Calculated properties

the trigonal Ba₆HfTe₄S₆(101̄0) surface in P3̄ was studied in r²SCAN+rVV10, where its electron work function equals 3.72 eV.
the cubic Li-Pt-Al compound LiPtAl₂(110) surface in Fm3̄m was studied in PBEsol, where its electron work function equals 3.87 eV.